First-principles data

Mo2S2SeTe (P3m1, No. 156), bismuth dopant on a selenium site, 1 in 4 | PET-OMat-S+D3(BJ) (machine-learned potential) | substitution energy E_sub: 1.73 eV
In2Cu2S3Se (C2, No. 5), bromine dopant on a sulfur site (site 1 of 2), 1 in 12 | PBE (remark: doubtful: it includes the strain energy of another functional's geometry) | substitution energy E_sub: 0.81 eV